compound; symmetry; functional; remark; result
trigonal MnGe2SeTe2; P3m1; DFT-LDA; not the ground state; "max. atomic spin moment ms 4.231 μ_B; VRH shear modulus G 32.23 GPa; Hill-averaged Young's modulus 82.06 GPa; stiffness matrix element C11 106.4 GPa; stiffness matrix element C12 38.29 GPa; stiffness matrix element C13 40.95 GPa"
monoclinic CrGaV2O8; C2/m; TPSS; -; max. atomic spin moment ms 2.735 μ_B